At the r2SCAN meta-GGA level, Ti6NbWFe4 [I4/mmm, tetragonal] shows a density of 7.745 g/cm3, a mean NN distance of 2.595 Å, a length of lattice vector a of 4.191 Å, a c lattice constant of 19.22 Å and a mean distance d_avg of the 14 nearest atoms from the Nb site of 2.931 Å.